First-principles data

Crystal & Space group & Case & Method & Remark & Result \\
\hline
ZnCuRu2 & P4mm & - & OFR2 & - & N(E) within ~0.2 eV of E_F 0.497 states/eV per atom; avg. Fermi velocity v_F 4.437 10⁵ m/s \\
InSc2Mg & Fm-3m & - & r2SCAN-L & - & formation energy per atom -0.3 eV atom⁻¹ \\
methane (CH4) & C2/c & - & PBEsol+D3(BJ) & without LO-TO splitting & highest phonon wavenumber at q = 0 (without LO–TO splitting) 3096 1/cm \\
AlIn3P4 & Pm-3m & - & r²SCAN & - & formation energy per atom -0.1 eV atom⁻¹ \\
YCsTe2 & P-3m1 & - & r²SCAN & - & calculated band gap 1.7 eV \\
NbCs2RbO4 & I-42m & - & LDA & - & calculated band gap 2.9 eV \\
WCa2S5 & C2 & - & r²SCAN & - & S-site bond distance averaged over the first neighbor shell 2.312 Å \\
ZrSnCl6 & R-3 & - & DD-r2SCANH & - & calculated minimum direct band gap 4.216 eV \\
Ag2PdY3 & P4/mmm & - & PET-MAD-S 1.6 (machine-learned potential) & - & volume 23 Å³ per atom \\
Cd2InBiO6 & R3 & - & vdW-DF-cx & without LO-TO splitting & highest phonon wavenumber at q = 0 (without LO–TO splitting) 565 1/cm \\
YSCl & Pmmn & - & HSE06+D3 & - & calculated band gap 4.0 eV \\
MgBeGe2P4 & I-4 & -3.6% biaxial strain in the (001) plane & r²SCAN & - & calculated minimum direct band gap 1.683 eV \\